DFT results

compound & symmetry & functional & total magnetic moment per atom [μ_B/atom] \\
\hline
Zn2Ga3MoO8 & P4322 & HSE06 & 0.00 \\